| compound | space group | case | functional | volume [Å³ per atom] |
|---|---|---|---|---|
| Li2CdGeSe2Te2 | Fmm2 | - | r²SCAN | 27.7 |
| Ca6In2O | Fm-3m | under biaxial strain of +2% in the (110) plane | SevenNet-0 (machine-learned potential) | 29.2 |
| HfSn2SiO8 | Pmm2 | - | SevenNet-0 (machine-learned potential) | 11.5 |
| NbVB2 | Amm2 | - | PBEsol | 10.1 |